Computed values

Calculations on HgIn<sub>2</sub>Se<sub>2</sub>Te<sub>2</sub> (space group P2) with HSE06 yield a mean Se–neighbor distance (3 nearest neighbors) of 2.652 Å and a mean Te–neighbor distance (3 nearest neighbors) of 2.810 Å.
With rigid-ion Morse (force field), we obtain for Mg3ZnO4 (space group C2/m) (+1.5% biaxial strain in the (100) plane) an energy difference ΔE with respect to the unstrained lattice of 4.513 meV/atom and a mean in-plane stress σ<sub>∥</sub> (positive = tensile) of 5.005 GPa.
With r2SCAN, we obtain for HgPbS<sub>2</sub> (space group P3m1) (on the lattice of CdHgS2) a mean nearest-neighbor separation of 2.538 Å and an average distance from the Pb site to its 4 nearest neighbors of 2.691 Å.
With PBEsol, we obtain for TaCuGe (space group P63/mmc) a near-Fermi-level density of states (DOS, window half-width ≈ 0.2 eV) of 0.681 states/eV per atom, a C<sub>11</sub> of 204.5 GPa, a C<sub>12</sub> of 207.5 GPa, a C<sub>13</sub> of 154.9 GPa, a C<sub>33</sub> of 246.1 GPa and a C<sub>44</sub> of 95.46 GPa.
Calculations on CuMgNiZn (space group F-43m) (at 2.5 GPa) with SCAN yield a near-Fermi-level density of states (DOS, window half-width ≈ 0.2 eV) of 0.401 states/eV per atom and an average Fermi velocity of 8.023 10⁵ m/s.
With PBEsol, we obtain for Ca2Sc2Si2O (space group I4/mmm) an atomic volume of 20.0 Å3/atom.
Calculations on Si<sub>3</sub>Sn (space group Cmcm) (-2.25% biaxial strain in the (100) plane) with AM05 yield an atomic volume of 22.6 Å3/atom.
Calculations on GaSb (space group P42/mnm) with HSE06 (remark: doubtful: it includes the strain energy of another functional's geometry) yield a formation energy from the elements of -0.17 eV per atom. In the lab, GaSb (F-43m) shows a formation enthalpy of -43.9 kJ/mol (298 K).
With optB88-vdW, we obtain for GaNi<sub>4</sub>Sc (space group Cmmm) an atomic volume of 13.4 Å3/atom.
Calculations on SrCa3TeS3 (space group Amm2) with vdW-DF-cx yield an atomic volume of 25.9 Å3/atom.
Calculations on ZrRh2Li (space group P4/mmm) (+3.6% shear strain between [110] and [001]) with r2SCAN (remark: without LO-TO splitting) yield a highest optical phonon frequency at Γ of 448 cm⁻¹.
Calculations on BrF<sub>3</sub>PdRbTl (space group Pm) (+1% biaxial strain in the (001) plane) with PBEsol (remark: without LO-TO splitting) yield a highest optical phonon frequency at Γ of 504 cm⁻¹.
Calculations on Au<sub>3</sub>Pt (space group Pmm2) with r2SCAN+SOC yield a near-Fermi-level density of states (DOS, window half-width ≈ 0.2 eV) of 0.425 states/eV per atom and an average Fermi velocity of 7.148 10⁵ m/s.
With PBEsol, we obtain for S<sub>3</sub>TeZn<sub>4</sub> (space group P6<sub>3</sub>mc) an atomic volume of 21.2 Å3/atom.
Calculations on BrClN (space group P-1) with HSE06+D3 yield a computed electronic band gap of 3.26 eV.
With r2SCAN, we obtain for Pb<sub>3</sub>Se<sub>4</sub>Sn<sub>2</sub>Te (space group R3m) (+4.5% shear strain between [0001] and [1-100]) (remark: without LO-TO splitting) a highest optical phonon frequency at Γ of 160 cm⁻¹.
Calculations on AsC<sub>2</sub>Hf<sub>4</sub>Si (space group P-6m2) with PET-OMat-S (machine-learned potential) yield a formation energy from the elements of -0.91 eV per atom.
With LDA, we obtain for Al<sub>3</sub>Rh<sub>2</sub>Ru (space group P4/mmm) a near-Fermi-level density of states (DOS, window half-width ≈ 0.2 eV) of 0.265 states/eV per atom.
With DSH, we obtain for half-Heusler RuTeZr a computed minimum direct energy gap of 1.526 eV.
With r2SCAN, we obtain for Al<sub>2</sub>In<sub>3</sub>P<sub>2</sub>Sb<sub>3</sub> (space group R3m) a crystal density of 4.745 g/cm3, a mean nearest-neighbor separation of 2.607 Å, a lattice parameter a of 4.320 Å, a c-axis length of 53.63 Å and an average distance from the In site to its 4 nearest neighbors of 2.738 Å.
With LDA, we obtain for Ca<sub>3</sub>HfSb<sub>6</sub>Zr<sub>2</sub> (space group Cm) a near-Fermi-level density of states (DOS, window half-width ≈ 0.4 eV) of 0.354 states/eV per atom.
Calculations on As<sub>4</sub>Cu<sub>2</sub>GeSn (space group I-4) with SevenNet-0 (machine-learned potential) yield a K<sub>0</sub> of 62 GPa.
Calculations on Hf<sub>2</sub>Si<sub>4</sub>TiW (space group Pmm2) with r2SCAN yield a formation energy from the elements of -0.30 eV per atom.
Calculations on Sr3CaCl8 (space group Pm-3m) with PET-OMat-S (machine-learned potential) yield a G<sub>H</sub> of 12.70 GPa, an E<sub>VRH</sub> of 34.05 GPa, an ω<sub>max</sub>(Γ) of the simulation cell of 207.8 cm⁻¹, a SrCl<sub>2</sub>–CaCl<sub>2</sub> mixing energy (Fm-3m endmembers as reference) of 4.744 meV/atom, a Hill-averaged Poisson ratio of 0.340 and an aggregate compressional wave velocity V<sub>P</sub> of 4.274 km/s.